First-principles data

Q: What does LDA (VWN) give for triclinic SnPbCl2I2 (#2)?
A: The computed band gap is 2.1 eV.

Q: What does hybrid DFT (HSE06) give for Fr2NbOF5 (I4mm) (-4.5% uniaxial strain along [100])?
A: The computed band gap is 6.3 eV.